| crystal | space group | method | frequency of the lowest Γ-point optical mode (negative values denote imaginary frequencies) [1/cm] |
|---|---|---|---|
| Co<sub>2</sub>NiGa | P4/mmm, #123 | PBEsol | 164.7 |
| Pb<sub>6</sub>HgSTe<sub>6</sub> | R3m, #160 | PET-OMAD-S (machine-learned potential) | 18.87 |
| Ta<sub>6</sub>V<sub>2</sub>Au | Immm, #71 | PBEsol | 75.83 |
| Li2PbF6 | P-31m | BLYP | 118.7 |